Computed values

compound	symmetry	system	method	remark	defect formation energy [eV]
SnHf2SiO8	Immm	neutral O vacancy (next to 2 Hf and 1 Sn), 36-atom cell, from the pure elements	PBEsol	-	4.40
hexagonal silicon(IV) oxide	P6_322, No. 182	neutral oxygen vacancy (VO) (site 2 of 2), supercell size: 36 atoms, chemical potential limit: Si-rich	PW91	doubtful: it includes the strain energy of another functional's geometry	0.73
orthorhombic magnesium silicon nitride	-	neutral magnesium vacancy (VMg), 32-atom supercell, elemental reference states	r2SCAN	-	6.54
cubic sodium tetraselenoantimonate	-	neutral sodium vacancy (VNa), 32-atom supercell, elemental reference states	PET-MAD-S 1.6+D3(BJ) (machine-learned potential)	-	2.73
rock-salt tin monoarsenide	Fm-3m, No. 225	neutral tin vacancy (VSn), supercell size: 32 atoms, chemical potential limit: As-rich	PBEsol	-	1.34
B20 NiSi	P213	neutral Ni-on-Si antisite, 32-atom cell, Ni-rich	SevenNet-l3i5 (machine-learned potential)	-	-2.02
HfSiC2	R3m	neutral C interstitial, under +2.25% of biaxial strain in the (0001) plane (on the ordered crystal's own axes), 28-atom cell, from the pure elements	MS2	doubtful: it includes the strain energy of another functional's geometry	1.35
cubic MnNi2Si	Fm-3m, No. 225	neutral silicon on the nickel site (SiNi), 32-atom supercell, elemental reference states	SCAN	doubtful: it includes the strain energy of another functional's geometry	1.91
orthorhombic Ti3TaSi4	Pmmm, No. 47	neutral silicon on the titanium site (SiTi) (site 2 of 3), 32-atom supercell, elemental reference states	r2SCAN	-	1.66
monoclinic GaIn3As2Sb2	Pm, No. 6	neutral native indium interstitial (In_i), 32-atom supercell, elemental reference states	MACE-MPA-0 (machine-learned potential)	-	0.69
SnGe4Si	P3m1	neutral Sn-on-Ge antisite (next to 3 Ge and 1 Sn), 24-atom cell, from the pure elements	r2SCAN	-	0.14
tetragonal GeSi5	I-4m2, No. 119	neutral germanium vacancy (VGe), supercell size: 30 atoms, chemical potential limit: Ge-rich	RPBE	doubtful: it includes the strain energy of another functional's geometry	2.64
spinel cobaltosic oxide	-	neutral interstitial nitrogen atom (N_i), supercell size: 28 atoms, chemical potential limit: Co-rich	WC	doubtful: it includes the strain energy of another functional's geometry	2.57
rhombohedral Ti2Zr3N5	R-3m, No. 166	neutral native nitrogen interstitial (N_i), 40-atom supercell, elemental reference states	PET-OMat-S (machine-learned potential)	-	3.39
trigonal Mo4S5Te3	P3m1, No. 156	neutral sulfur vacancy (VS) (site 4 of 5), 36-atom supercell, elemental reference states	r2SCAN+D3(BJ)	-	3.69
BiSb3SeTe5	Cm	neutral Te vacancy (site 4 of 5), 30-atom cell, from the pure elements	PBE+D3(BJ)	-	1.74